Calculated properties

compound, symmetry, theory, result
CaCe3P4, No. 65, r2SCAN, resistivity times mean free path along worst axis 128 ×10⁻¹⁶ Ω m²; spin polarisation of current 57 %
PrPdZn, P-62m, r2SCAN, resistivity times mean free path along worst axis 21.7 ×10⁻¹⁶ Ω m²
ScIrGe, P-62m, r2SCAN, resistivity times mean free path along worst axis 71.7 ×10⁻¹⁶ Ω m²
AuLaPtSn2, No. 11, r2SCAN, resistivity times mean free path along worst axis 26.5 ×10⁻¹⁶ Ω m²
CaIrZn11, No. 12, r2SCAN, resistivity times mean free path along worst axis 19.3 ×10⁻¹⁶ Ω m²
In2IrRh, No. 123, r2SCAN, resistivity times mean free path along worst axis 18.8 ×10⁻¹⁶ Ω m²
Co5Ru, No. 8, r2SCAN, resistivity times mean free path along worst axis 19.3 ×10⁻¹⁶ Ω m²; spin polarisation of current 38 %
Re4Si2Sm, No. 136, r2SCAN, resistivity times mean free path along worst axis 20.5 ×10⁻¹⁶ Ω m²
Ag6ScZr, No. 12, r2SCAN, resistivity times mean free path along worst axis 28.1 ×10⁻¹⁶ Ω m²
BaGe2Rh2, No. 14, r2SCAN, resistivity times mean free path along worst axis 74.9 ×10⁻¹⁶ Ω m²
CoPd2S4, Imma, r2SCAN, resistivity times mean free path along worst axis 24.5 ×10⁻¹⁶ Ω m²
GaS4Sc8, No. 87, r2SCAN, resistivity times mean free path along worst axis 39.8 ×10⁻¹⁶ Ω m²